DFT results

r²SCAN+rVV10 predicts that CsPmTe2 (space group R-3m, rhombohedral) has an E_form of -1.69 eV atom⁻¹.
r²SCAN+rVV10 gives Au2SiS3 (space group C222) an E_form of -0.33 eV atom⁻¹.
r2SCAN meta-GGA gives Sc5Mg2Hf2Ga4B16 (space group R-3m, rhombohedral) an E_form of -0.71 eV atom⁻¹.
r2SCAN meta-GGA gives V4RuAu2 (space group I4/mmm) an E_form of -0.16 eV atom⁻¹.
r2SCAN meta-GGA predicts that Mg3ZnTe4 (space group I-42m, tetragonal) has an E_form of -0.93 eV atom⁻¹.
HSE06+D3 predicts that Sn2GeWSe5 (space group Pc, monoclinic) has an E_form of -0.45 eV atom⁻¹.
HSE06 hybrid DFT predicts that Be4B6O13 (space group P3, trigonal) has an E_form of -2.54 eV atom⁻¹.
r²SCAN+U predicts that Ti4W6O25 (space group I-4, tetragonal) has an E_form of -2.52 eV atom⁻¹.